Compound	Symmetry	System	Theory	E_vac − EF [eV]
Mn1 Sn1	P4/nmm, no. 129	(102) facet	r2SCAN	4.56
Ca2 Ga1 Ge1 N1	P21/m, no. 11	(301) facet	r2SCAN	2.85
O7 Sc5	C2/m, no. 12	(31-1) facet	r2SCAN	1.36
V4 Zn1	I4/mmm, no. 139	(110) facet	r2SCAN	4.57